Calculations on Ge1 Pt8 Si3 (Pm) with revTPSS yield a calculated energy gap of 0.00 eV.

With AM05, we obtain for a tetragonal WSi2(1 0 1) slab (I4/mmm) (d_slab = 14.9 Å) (remark: doubtful: it includes the strain energy of another functional's geometry) a specific surface energy of 2.53 J/m2.

Calculations on a S1 Se1 Zn2(11-20) slab (R3m) (d_slab = 5.9 Å) with LDA yield an IP of 5.90 eV.

With rVV10, we obtain for an atomically thin sheet of Nb1 Sc1 Se2 Te2 (Pmn21) (1L) (remark: doubtful: it includes the strain energy of another functional's geometry) an E_f of -0.70 eV per atom.

With MS2, we obtain for a Cs2 F6 Ge1(1 1 0) slab (Fm-3m) (d_slab = 9.7 Å) a calculated energy gap of 6.35 eV.

With r2SCAN, we obtain for a Bi1 La1 O1 Te2(1 1 0) slab (P4/nmm) (d_slab = 8.5 Å) a mean nearest-neighbour (NN) spacing of 2.635 Å, a distance between the top and bottom atomic planes of the slab of 7.034 Å and a minimum atomic pair distance r_min of 2.258 Å.

With PBE, we obtain for a neutral missing Cd atom (site 3 of 5) in cadmium mercury sulfide Cd5HgS6 (Cm) (24-atom host supercell) (remark: doubtful) a total spin moment per cell of 0.331 μB and a maximum site-projected spin moment of 0.066 μB.

Calculations on a (110)-cut slab of zinc oxide ZnO (roughly 9 Å in thickness, outermost Zn sites occupied by Fe) with LDA yield an E_vac − E_F of 4.03 eV.